Simulation summary

DFT (PBEsol) gives ordered ZnS0.4Se0.4Te0.2 (Imm2) an a of 3.978 Å, a b-axis length of 3.978 Å, a lattice parameter c of 27.93 Å, a mass density of 5.084 g/cm³, a mean NN distance of 2.402 Å and a smallest interatomic separation of 2.355 Å.
PET-OMAD-S (machine-learned potential) predicts that Ag1 Au3 Cu2 Sn2 (Pm) has a bulk modulus of 102 GPa.
PW91 predicts that N8 Si3 Zr3 (Pm) (remark: doubtful) has a directionally averaged hole effective mass (harmonic mean) of 1.515 m_e.
r2SCAN+rVV10 gives Y4Ti3NiO12 (P-1) (remark: not the ground state; doubtful: it includes the strain energy of another functional's geometry) a formation energy from the elements of -3.44 eV per atom.